{"compound": "amorphous InGaZnO4 with a low mass density of 5.53 g cm⁻³", "system": "Ga atom (neighbours O at 1.81, 1.85, 1.85 and 1.86 Å; nearest metal Zn at 2.69 Å; 2.07 Å from the defect) at an O vacancy (charge +2; the missing O was bonded to 3 Ga and 1 Zn; nearest metals Ga at 2.1 Å, Zn at 2.3 Å, Ga at 2.4 Å, Ga at 2.4 Å and Ga at 3.1 Å)", "method": "LAK on r2SCAN geometries", "remark": "such values missed their lab check; a learned potential made the glass", "quadrupole coupling C_Q of ⁷¹Ga [MHz]": -9.8, "field-gradient asymmetry η": 0.71}
{"compound": "hydroxylated (0001) slab of hexagonal La2O3 (OH coverage: 10.0 nm⁻²)", "system": "O atom (in CH3O3S; bonded to S; accepting an H bond from O) of the adsorbed product of the step OH* + MeSO3H → O3SMe* + H2O, at a coverage of 0.83/nm²", "method": "PBEsol ΔSCF on r2SCAN+rVV10 geometries", "remark": "its lab check passed, but had no case like this; one of several forms of this termination; the surface is metastable, as it has a lower form; the product may have lower forms; a little less sure, as it converged slowly", "core-level O 1s binding energy (from the vacuum level of the adsorbate-free surface, calibrated to one measured line) [eV]": 536.11}